Calculated properties

Task: estimate the MEAM (force field) result for Co2FeNi (Pmm2).
Answer: ΔH_mix relative to CoNi (P-6m2) and CoFe (P-6m2) -14.71 meV per atom